amorphous InGaZnO4 of low density (5.24 g/cm³), Ga atom (bonded to 4 O; 3.24 Å from the defect) at interstitial H (charge +1; as a hydroxyl; nearest metals Zn at 2.4 Å, In at 2.6 Å, In at 2.9 Å, In at 3.1 Å and Ga at 3.2 Å); HSE06 on r2SCAN geometries (remark: such values missed their lab check; a learned potential made the glass); ⁷¹Ga quadrupole coupling constant (C_Q) -26.6 MHz
Ga2O3 with an amorphous structure, Ga atom (bonded to 6 O at 1.89 to 2.17 Å), defect-free, quenched sample 2; HSE06 on r2SCAN geometries (remark: such values missed their lab check; a learned potential made the glass); ⁷¹Ga quadrupole coupling constant (C_Q) -12.1 MHz
amorphous multicomponent oxide with In, Ga and Zn cations in a mole ratio of 1:2:1, Ga atom (bonded to 4 O at 1.84 to 2.00 Å), defect-free, quenched sample 2; r2SCAN (remark: such values missed their lab check; a learned potential made the glass); ⁷¹Ga quadrupole coupling constant (C_Q) 25.3 MHz; EFG tensor asymmetry 0.24
amorphous indium-gallium oxide (3:1 In:Ga), Ga atom (with a share of the trapped electrons; neighbours O at 1.94 and 1.94 Å; H at 1.76 Å; nearest metal In at 2.77 Å; 1.76 Å from the defect) at an O vacancy holding one H (charge -1; as H on metal; the missing O was bonded to 3 In and 1 Ga; nearest metals In at 2.1 Å, Ga at 2.2 Å, In at 2.5 Å, In at 2.7 Å and In at 3.7 Å); LAK on r2SCAN geometries (remark: such values missed their lab check; a learned potential made the glass; it may ionize in a larger cell; metals trap two of the electrons, and in HSE06 such forms are almost never as stable as charge +1); ⁷¹Ga quadrupole coupling constant (C_Q) -16.3 MHz; EFG tensor asymmetry 0.17
amorphous In-Ga oxide (In:Ga = 1:1), Ga atom (bonded to 5 O; 3.21 Å from the defect) at an O vacancy holding two H (charge +2; as one H on metal and a hydroxyl; the missing O was bonded to 1 In and 2 Ga; nearest metals In at 2.0 Å, Ga at 2.2 Å, Ga at 2.2 Å, Ga at 3.2 Å and In at 3.3 Å); LAK on r2SCAN geometries (remark: such values missed their lab check; a learned potential made the glass; the structure isn't a minimum in HSE06); ⁷¹Ga quadrupole coupling constant (C_Q) 16.0 MHz
amorphous multicomponent oxide with In, Ga and Zn cations in a mole ratio of 1:4:1, Ga atom (bonded to 4 O; 3.35 Å from the defect) at an O vacancy (charge +2; the missing O was bonded to 1 In and 2 Ga; nearest metals Ga at 2.6 Å, In at 2.7 Å, Ga at 3.1 Å, Ga at 3.3 Å and Zn at 3.4 Å); LAK on r2SCAN geometries (remark: such values missed their lab check; a learned potential made the glass; includes a lasting rearrangement of the glass); ⁷¹Ga quadrupole coupling constant (C_Q) -10.3 MHz
amorphous In-Ga-Zn oxide (In:Ga:Zn = 2:2:1), Ga atom (bonded to 4 O at 1.82 to 1.90 Å) (the higher in coupling of 2 such), defect-free, quenched sample 4; r2SCAN (remark: such values missed their lab check; a learned potential made the glass); ⁷¹Ga quadrupole coupling constant (C_Q) 16.5 MHz; EFG tensor asymmetry 0.26
amorphous gallium-zinc oxide (2:1 Ga:Zn), Ga atom (bonded to 4 O; to 5 O without the defect; 2.21 Å from the defect) at an O vacancy holding two H (charge 0; as two H on metals; the missing O was bonded to 3 Ga; nearest metals Ga at 1.6 Å, Ga at 2.2 Å, Ga at 3.1 Å, Zn at 3.2 Å and Ga at 3.3 Å); LAK on r2SCAN geometries (remark: such values missed their lab check; a learned potential made the glass; the sign means little, as η is near 1); ⁷¹Ga quadrupole coupling constant (C_Q) 13.7 MHz
amorphous gallium-zinc oxide (1:1 Ga:Zn), Ga atom (bonded to 4 O at 1.84 to 1.92 Å), defect-free, quenched sample 2; LAK on r2SCAN geometries (remark: such values missed their lab check; a learned potential made the glass); ⁷¹Ga quadrupole coupling constant (C_Q) 19.3 MHz
amorphous In-Ga-Zn oxide (In:Ga:Zn = 1:3:6), Ga atom (bonded to 4 O; 2.34 Å from the defect) at interstitial H (charge -1; as H on metal; nearest metals Zn at 1.6 Å, Zn at 1.7 Å, Ga at 2.3 Å, Zn at 2.9 Å and Zn at 3.0 Å); r2SCAN (remark: such values missed their lab check; a learned potential made the glass; usually not the lowest form at this charge); ⁷¹Ga quadrupole coupling constant (C_Q) -19.3 MHz; EFG tensor asymmetry 0.35
amorphous multicomponent oxide with In, Ga and Zn cations in a mole ratio of 1:1:2, Ga atom (with a share of the trapped electrons; neighbours O at 1.84, 1.89 and 1.98 Å; nearest metal Zn at 2.45 Å; 2.1 Å from the defect) at an O vacancy (charge 0; the missing O was bonded to 1 In, 1 Ga and 2 Zn; nearest metals Zn at 1.8 Å, Ga at 2.1 Å, In at 2.5 Å, Zn at 2.6 Å and Zn at 2.9 Å); LAK on r2SCAN geometries (remark: such values missed their lab check; a learned potential made the glass); ⁷¹Ga quadrupole coupling constant (C_Q) -23.2 MHz; EFG tensor asymmetry 0.72
amorphous multicomponent oxide with In, Ga and Zn cations in a mole ratio of 1:3:2, Ga atom (bonded to 5 O; 3.79 Å from the defect) at an O vacancy (charge 0; the missing O was bonded to 1 In, 1 Ga and 2 Zn; nearest metals Ga at 1.5 Å, Zn at 1.5 Å, Zn at 2.3 Å, In at 2.7 Å and Ga at 3.4 Å); LAK on r2SCAN geometries (remark: such values missed their lab check; a learned potential made the glass); ⁷¹Ga quadrupole coupling constant (C_Q) -8.6 MHz
amorphous multicomponent oxide with In, Ga and Zn cations in a mole ratio of 2:3:1, Ga atom (bonded to 5 O; 2.93 Å from the defect) at an O vacancy holding two H (charge 0; as two H on metals; the missing O was bonded to 2 In, 1 Ga and 1 Zn; nearest metals In at 1.8 Å, Ga at 2.1 Å, Zn at 2.4 Å, In at 2.4 Å and In at 3.4 Å); HSE06 on r2SCAN geometries (remark: such values missed their lab check; a learned potential made the glass); ⁷¹Ga quadrupole coupling constant (C_Q) 12.9 MHz
amorphous In-Ga-Zn oxide (In:Ga:Zn = 4:2:3), Ga atom (neighbours O at 1.82, 1.87 and 1.89 Å; H at 1.58 Å; nearest metal Zn at 3.20 Å; 1.58 Å from the defect) at an O vacancy holding one H (charge -1; as H on metal; the missing O was bonded to 1 In, 1 Ga and 2 Zn; nearest metals In at 1.4 Å, In at 2.1 Å, In at 2.1 Å, Zn at 3.0 Å and Ga at 3.4 Å); r2SCAN (remark: such values missed their lab check; a learned potential made the glass; metals trap two of the electrons, and in HSE06 such forms are almost never as stable as charge +1); ⁷¹Ga quadrupole coupling constant (C_Q) 17.4 MHz; EFG tensor asymmetry 0.66
amorphous indium-gallium oxide (1:5 In:Ga), Ga atom (bonded to 5 O; 3.74 Å from the defect) at interstitial H (charge -1; as a hydroxyl; nearest metals Ga at 2.6 Å, Ga at 2.6 Å, Ga at 2.7 Å, Ga at 2.8 Å and Ga at 2.8 Å); HSE06 on r2SCAN geometries (remark: such values missed their lab check; a learned potential made the glass; metals trap two of the electrons, and in HSE06 such forms are almost never as stable as charge +1; includes a lasting rearrangement of the glass); ⁷¹Ga quadrupole coupling constant (C_Q) -26.3 MHz
amorphous multicomponent oxide with In, Ga and Zn cations in a mole ratio of 3:1:1, Ga atom (bonded to 5 O; to 4 O without the defect; 3.87 Å from the defect) at interstitial H (charge -1; as a hydroxyl; nearest metals In at 2.5 Å, In at 2.6 Å, In at 2.7 Å, Zn at 2.8 Å and In at 2.8 Å); LAK on r2SCAN geometries (remark: such values missed their lab check; a learned potential made the glass; metals trap two of the electrons, and in HSE06 such forms are almost never as stable as charge +1; includes a lasting rearrangement of the glass); ⁷¹Ga quadrupole coupling constant (C_Q) -14.4 MHz
amorphous multicomponent oxide with In, Ga and Zn cations in a mole ratio of 5:1:3, Ga atom (bonded to 4 O; 2.88 Å from the defect) at an O vacancy holding two H (charge +2; as one H on metal and a hydroxyl; the missing O was bonded to 2 In and 1 Zn; nearest metals In at 2.0 Å, In at 2.1 Å, Zn at 2.3 Å, In at 3.2 Å and Zn at 3.3 Å); LAK on r2SCAN geometries (remark: such values missed their lab check; a learned potential made the glass); ⁷¹Ga quadrupole coupling constant (C_Q) 17.9 MHz
amorphous In-Ga-Zn oxide (In:Ga:Zn = 2:1:3), Ga atom (bonded to 5 O; to 4 O without the defect; 3.98 Å from the defect) at an O vacancy (charge +2; the missing O was bonded to 1 In and 2 Zn; nearest metals Zn at 2.2 Å, Zn at 2.3 Å, In at 2.4 Å, Zn at 3.1 Å and In at 3.1 Å); r2SCAN (remark: such values missed their lab check; a learned potential made the glass); ⁷¹Ga quadrupole coupling constant (C_Q) 14.4 MHz; EFG tensor asymmetry 0.67
amorphous In-Ga-Zn oxide (In:Ga:Zn = 1:1:4), Ga atom (bonded to 4 O; 3.70 Å from the defect) at an O vacancy holding one H (charge +1; as H on metal; the missing O was bonded to 1 In, 1 Ga and 1 Zn; nearest metals In at 1.8 Å, Zn at 2.5 Å, Ga at 2.6 Å, In at 3.2 Å and Zn at 3.4 Å); HSE06 on r2SCAN geometries (remark: such values missed their lab check; a learned potential made the glass); ⁷¹Ga quadrupole coupling constant (C_Q) 8.6 MHz
amorphous multicomponent oxide with In, Ga and Zn cations in a mole ratio of 4:1:1, Ga atom (bonded to 4 O; 2.71 Å from the defect) at an O vacancy holding one H (charge -1; as H on metal; the missing O was bonded to 3 In and 1 Ga; nearest metals In at 1.6 Å, In at 1.7 Å, In at 2.5 Å, In at 3.3 Å and In at 3.4 Å); LAK on r2SCAN geometries (remark: such values missed their lab check; a learned potential made the glass; it may ionize in a larger cell; metals trap two of the electrons, and in HSE06 such forms are almost never as stable as charge +1); ⁷¹Ga quadrupole coupling constant (C_Q) 22.0 MHz